First-principles data

Y$_{2}$PdAg (space group P4/mmm, #123) by MACE-MPA-0 (machine-learned potential) -> elastic modulus C$_{44}$ 29.85 GPa, Poisson's ratio (Voigt–Reuss–Hill average) 0.315, longitudinal sound velocity v$_{l}$ (polycrystalline) 3.962 km s⁻¹, shear sound speed (polycrystalline) 2.059 km s⁻¹, Debye temperature from elastic wave velocities 240.8 K
YZrSb$_{2}$ (space group R-3m, #166) by PET-OMAD-S (machine-learned potential) -> elastic modulus C$_{44}$ 70.00 GPa, Poisson's ratio (Voigt–Reuss–Hill average) 0.302, longitudinal sound velocity v$_{l}$ (polycrystalline) 4.444 km s⁻¹, shear sound speed (polycrystalline) 2.368 km s⁻¹, Debye temperature from elastic wave velocities 265.9 K
Nb$_{2}$Ru (space group P-3m1, #164) by MACE-MPA-0 (machine-learned potential) -> elastic modulus C$_{44}$ 84.61 GPa, Poisson's ratio (Voigt–Reuss–Hill average) 0.356, longitudinal sound velocity v$_{l}$ (polycrystalline) 5.853 km s⁻¹, shear sound speed (polycrystalline) 2.771 km s⁻¹, Debye temperature from elastic wave velocities 363.9 K
La2AsO2 (space group I4/mmm) by SevenNet-l3i5 (machine-learned potential) -> elastic modulus C$_{44}$ 19.37 GPa, Poisson's ratio (Voigt–Reuss–Hill average) 0.281, longitudinal sound velocity v$_{l}$ (polycrystalline) 3.871 km s⁻¹, shear sound speed (polycrystalline) 2.135 km s⁻¹, Debye temperature from elastic wave velocities 256.5 K
MgY$_{2}$Ag (space group Fm-3m, #225) by N12 -> elastic modulus C$_{44}$ 31.13 GPa, Poisson's ratio (Voigt–Reuss–Hill average) 0.314, longitudinal sound velocity v$_{l}$ (polycrystalline) 3.913 km s⁻¹, shear sound speed (polycrystalline) 2.036 km s⁻¹, Debye temperature from elastic wave velocities 232.1 K
AgAlGeSe$_{4}$ (space group I-4, #82) by PET-OMat-S (machine-learned potential) -> elastic modulus C$_{44}$ 23.62 GPa, Poisson's ratio (Voigt–Reuss–Hill average) 0.273, longitudinal sound velocity v$_{l}$ (polycrystalline) 3.252 km s⁻¹, shear sound speed (polycrystalline) 1.817 km s⁻¹, Debye temperature from elastic wave velocities 202.6 K
Ta3Cu2Al3 (space group P3m1) by PET-OMat-S (machine-learned potential) -> elastic modulus C$_{44}$ 39.45 GPa, Poisson's ratio (Voigt–Reuss–Hill average) 0.326, longitudinal sound velocity v$_{l}$ (polycrystalline) 4.437 km s⁻¹, shear sound speed (polycrystalline) 2.256 km s⁻¹, Debye temperature from elastic wave velocities 294.0 K
In$_{4}$AlAs$_{5}$ (space group I-4m2, #119) by PBEsol -> elastic modulus C$_{44}$ 37.47 GPa, Poisson's ratio (Voigt–Reuss–Hill average) 0.291, calculated Vickers hardness (empirical relation) 4.289 GPa, longitudinal sound velocity v$_{l}$ (polycrystalline) 4.265 km s⁻¹, shear sound speed (polycrystalline) 2.317 km s⁻¹, Debye temperature from elastic wave velocities 256.5 K